InPt2Ba3O9 (P63/mmc, #194) by r²SCAN -> states at the Fermi level 0.52 per eV per atom